| compound | method | remark | E_ads(step foot) relative to the gas-phase atom (negative = exothermic) [eV] |
|---|---|---|---|
| one adsorbed Cu atom at a B-type step (triangular, {111}-like step face) on Cu(111) | GGA-PBEsol | the same calculation in r2SCAN+rVV10 missed its lab check on metal adatoms | -3.803 |
| single Rh adatom at an A-type step on Rh(111) with Cu in every other edge site | r2SCAN+rVV10 | this method missed its lab check on metal adatoms; the slab's magnetism may be an artefact; the added element's arrangement is assumed | -5.299 |
| stepped Mo(110) surface with a single Rh adatom at a close-packed step | GGA-PBEsol | the same calculation in r2SCAN+rVV10 missed its lab check on metal adatoms | -7.133 |
| a single W adatom at a B step (with a triangular microfacet) of Pt(111) | r2SCAN+rVV10 | this method missed its lab check on metal adatoms; the adatom is metastable, as it's lower once it enters or rearranges the surface; the slab's magnetism may be an artefact | -7.536 |
| single Ir adatom at an Ni-substituted B-type step of Ir(111), with every second edge atom replaced by Ni | GGA-PBEsol | the same calculation in r2SCAN+rVV10 missed its lab check on metal adatoms; the adatom is metastable, as it's lower once it enters or rearranges the surface; the added element's arrangement is assumed | -7.206 |
| single Cu adatom at a square-microfacet (A-type) step on the Ni(111) surface | r2SCAN+rVV10 | this method missed its lab check on metal adatoms | -4.090 |
| a single Cu adatom at an A step (with a square microfacet) of fcc Co(111) | r2SCAN+rVV10 | this method missed its lab check on metal adatoms | -3.954 |
| a single Ta adatom at a close-packed step of W(110) | RPBE | the same calculation in r2SCAN+rVV10 missed its lab check on metal adatoms | -7.455 |
| single adatom of Ru at a step of type A (square microfacet) on Ru(0001), its edge row having Cu in every third site | r2SCAN+rVV10 | this method missed its lab check on metal adatoms; the slab's magnetism may be an artefact; the added element's arrangement is assumed | -6.333 |
| stepped Al(100) surface with a single Cu adatom at a close-packed step | r2SCAN+rVV10 | this method missed its lab check on metal adatoms | -4.056 |